- Ti4GeN2 in Cmcm: DFT-r2SCAN Drude plasma frequency calculated with r2SCAN 2.93 eV, electrical resistivity of a square nanowire 8 nm wide at 300 K (r2SCAN) 37.5 μΩ cm, Ziman resistivity ρ_e-ph at T = 77 K (r²SCAN) 3.46 μΩ cm, Drude relaxation time at 300 K (r2SCAN) 13.1 fs, relative temperature coefficient of the electron-phonon resistivity, d(ln ρ)/dT, at 300 K 0.431 % per K, ρ_max/ρ_min over crystal directions in r2SCAN 2.95
- TiWC2 in No. 194, spin-orbit: if heavy: the bands' velocities (r2SCAN, with PBEsol's spin-orbit correction) Drude plasma frequency calculated with r2SCAN 1.95 eV